At the PBEsol ΔSCF on HSE06 geometries level, an added F atom (bonded to 1 Ga at 1.91 Å and 1 Hf at 2.12 Å with an angle of 145°; 0.3 Å into the amorphous InGaZn4O7 from the interface) at an O vacancy with added F (charge +1; 0.3 Å into the amorphous InGaZn4O7 from the interface) in a stack of amorphous HfO2 film on amorphous InGaZn4O7 (remark: atoms' shifts narrowly missed their lab check; one small model of the interface) shows a core-level F 1s binding energy (from the valence band maximum of amorphous InGaZn4O7, calibrated to one measured line) of 684.33 eV.